First-principles data

According to WC, AgSbS (space group Pmn21) has a density of states within about 0.2 eV of the Fermi energy of 0.331 states/eV per atom. According to DFT-r2SCAN, BePbSn2Te4 (space group P2/m) has a mean atomic volume of 30.1 Å3/atom. At the PBEsol on HSE06 bands with spin–orbit coupling level, cinnabar (HgS) (space group P3221) (-0.75% uniaxial strain along [0001]) shows a μn (directional avg., T = 300 K) of 47.74 cm² V⁻¹ s⁻¹, an electron mobility parallel to the applied stress at 300 K of 63.82 cm² V⁻¹ s⁻¹ and an average electron mobility perpendicular to the stress at 300 K of 39.71 cm² V⁻¹ s⁻¹. When unstrained HgS (trigonal, P3121) is measured, the electron mobility is 45 cm²/(V s) (300 K, Hall mobility). At the PET-OMAD-S (machine-learned potential) level, tetragonal Cd₄SSe₂Te (space group P4̄m2, tetragonal) (under 4 GPa pressure) shows a wavenumber of the lowest-lying optical phonon at the Brillouin zone centre (negative if imaginary) of 20.29 cm^-1.